DFT results

Formula & Symmetry & Method & Remark & Energy of mixing from KTlSe3 and KGaSe3 in the Cmc21 structure [meV/atom] \\
\hline
K2TlGaSe6 & Cm & TPSS & doubtful: it includes the strain energy of another functional's geometry & 63.57 \\